DFT results

Crystal & Space group & Case & Functional & Remark & Computed electronic band gap [eV] & experiment \\
\hline
VNb2Zr2N5 & #156 & constrained to the Ta2Nb2VN5 lattice & DFT-r2SCAN & - & 0.00 & - \\
1T-ZrS2 & #164 & - & HSEsol & - & 1.58 & band gap 1.68 eV (C6, indirect) \\
Pd4RuCo3Si4 & #121 & - & HSE12s & doubtful: the cell isn't fully relaxed & 0.00 & - \\
chalcopyrite CdGeAs2 & I-42d & +2.4% shear strain between [001] and [110] & DFT-HSE06 & - & 0.44 & unstrained CdGeAs2 (I-42d): band gap 0.54 eV (298 K) \\
Zn2Cd2SeTe3 & #160 & - & evGW0@r2SCAN & - & 1.30 & - \\
SnTiCa2O6 & #225 & - & MS2 & - & 3.59 & - \\
Ti2Ge & #129 & - & r2SCAN+SOC & - & 0.00 & - \\
CrB-type VB & - & -1.6% [010] uniaxial strain & HISS & - & 0.00 & unstrained VB (Cmcm): band gap 0 eV (metallic, no gap) \\
Ru3Ta2Zr & #123 & - & HSE12s & - & 0.00 & - \\
Fe2TlNaO4 & #5 & - & DFT-HSE06 & - & 3.14 & - \\
Rb2SeCl6 & #225 & constrained to the Rb2SnCl6 lattice & DFT-HSE06 & - & 3.29 & - \\
Al2Ga3N2Sb3 & #119 & - & r2SCAN+SOC & - & 0.00 & - \\